{"formula": "SnVO4", "sg": "Cmmm, No. 65", "case": "calculated at 300 K", "xc": "r2SCAN+U", "lattice contribution to the thermal conductivity parallel to a [W m⁻¹ K⁻¹]": 22, "lattice contribution to the b-axis thermal conductivity [W m⁻¹ K⁻¹]": 16, "c-axis phonon thermal conductivity k_ph [W m⁻¹ K⁻¹]": 28}
{"formula": "ordered Sn0.5Ge0.5O2", "sg": "I41md, No. 109", "case": "calculated at 600 K", "xc": "r2SCAN", "lattice contribution to the thermal conductivity parallel to a [W m⁻¹ K⁻¹]": 6.5, "lattice contribution to the b-axis thermal conductivity [W m⁻¹ K⁻¹]": 6.5, "c-axis phonon thermal conductivity k_ph [W m⁻¹ K⁻¹]": 11}
{"formula": "Sr2ZnSbP", "sg": "Cmc21, No. 36", "case": "calculated at 600 K", "xc": "r2SCAN+rVV10", "lattice thermal conductivity κ_L [W m⁻¹ K⁻¹]": 1.1, "lattice thermal conductivity without isotope scattering [W m⁻¹ K⁻¹]": 1.1, "phonon thermal conductivity κ_ph in grains of size 100 nm [W m⁻¹ K⁻¹]": 0.92, "thermal diffusivity of the lattice [mm²/s]": 0.78, "volumetric specific heat at constant volume [MJ/(m³ K)]": 1.42, "anharmonic phonon linewidth as a percentage of phonon frequency (weighted by heat capacity)": 3.8}
{"formula": "CdZnGe2P4", "sg": "I-4, No. 82", "case": "calculated at 300 K", "xc": "r2SCAN", "lattice contribution to the thermal conductivity parallel to a [W m⁻¹ K⁻¹]": 19, "lattice contribution to the b-axis thermal conductivity [W m⁻¹ K⁻¹]": 19, "c-axis phonon thermal conductivity k_ph [W m⁻¹ K⁻¹]": 19}
{"formula": "PrV2O6(IO3)", "sg": "Pbcm, No. 57", "case": "calculated at 300 K", "xc": "r2SCAN", "lattice thermal conductivity κ_L [W m⁻¹ K⁻¹]": 2.0, "lattice thermal conductivity without isotope scattering [W m⁻¹ K⁻¹]": 2.0, "phonon thermal conductivity κ_ph in grains of size 100 nm [W m⁻¹ K⁻¹]": 1.8, "thermal diffusivity of the lattice [mm²/s]": 0.94, "volumetric specific heat at constant volume [MJ/(m³ K)]": 2.16, "anharmonic phonon linewidth as a percentage of phonon frequency (weighted by heat capacity)": 2.8}
{"formula": "NaNbS6", "sg": "Cc", "case": "at 300 K", "xc": "r2SCAN", "lattice thermal conductivity κ_L [W m⁻¹ K⁻¹]": 1.0, "lattice thermal conductivity without isotope scattering [W m⁻¹ K⁻¹]": 1.0, "phonon thermal conductivity κ_ph in grains of size 100 nm [W m⁻¹ K⁻¹]": 0.86, "thermal diffusivity of the lattice [mm²/s]": 0.61, "volumetric specific heat at constant volume [MJ/(m³ K)]": 1.69, "anharmonic phonon linewidth as a percentage of phonon frequency (weighted by heat capacity)": 3.6}
{"formula": "BaP3", "sg": "P21/c", "case": "at 600 K", "xc": "r2SCAN+rVV10", "lattice thermal conductivity κ_L [W m⁻¹ K⁻¹]": 0.96, "lattice thermal conductivity without isotope scattering [W m⁻¹ K⁻¹]": 0.96, "phonon thermal conductivity κ_ph in grains of size 100 nm [W m⁻¹ K⁻¹]": 0.81, "thermal diffusivity of the lattice [mm²/s]": 0.60, "volumetric specific heat at constant volume [MJ/(m³ K)]": 1.61, "anharmonic phonon linewidth as a percentage of phonon frequency (weighted by heat capacity)": 4.4}
{"formula": "RbCr5S8", "sg": "C2/m, No. 12", "case": "calculated at 600 K", "xc": "r2SCAN", "lattice contribution to the thermal conductivity parallel to a [W m⁻¹ K⁻¹]": 1.7, "lattice contribution to the b-axis thermal conductivity [W m⁻¹ K⁻¹]": 5.2, "c-axis phonon thermal conductivity k_ph [W m⁻¹ K⁻¹]": 1.4}
{"formula": "ordered Mg0.25Zn0.75S", "sg": "Pm, No. 6", "case": "calculated at 300 K", "xc": "r2SCAN", "lattice contribution to the thermal conductivity parallel to a [W m⁻¹ K⁻¹]": 17, "lattice contribution to the b-axis thermal conductivity [W m⁻¹ K⁻¹]": 18, "c-axis phonon thermal conductivity k_ph [W m⁻¹ K⁻¹]": 14}
{"formula": "gamma-InSe", "case": "calculated at 600 K", "xc": "r2SCAN+rVV10", "lattice contribution to the thermal conductivity parallel to a [W m⁻¹ K⁻¹]": 4.9, "lattice contribution to the b-axis thermal conductivity [W m⁻¹ K⁻¹]": 4.9, "c-axis phonon thermal conductivity k_ph [W m⁻¹ K⁻¹]": 0.75}
{"formula": "Y3ScS6", "sg": "R-3", "case": "at 600 K", "xc": "r2SCAN", "lattice contribution to the thermal conductivity parallel to a [W m⁻¹ K⁻¹]": 2.7, "lattice contribution to the b-axis thermal conductivity [W m⁻¹ K⁻¹]": 2.7, "c-axis phonon thermal conductivity k_ph [W m⁻¹ K⁻¹]": 2.3}
{"formula": "CaPtIrO6", "sg": "P-31c, No. 163", "case": "calculated at 600 K", "xc": "r2SCAN", "lattice contribution to the thermal conductivity parallel to a [W m⁻¹ K⁻¹]": 7.7, "lattice contribution to the b-axis thermal conductivity [W m⁻¹ K⁻¹]": 7.7, "c-axis phonon thermal conductivity k_ph [W m⁻¹ K⁻¹]": 2.2}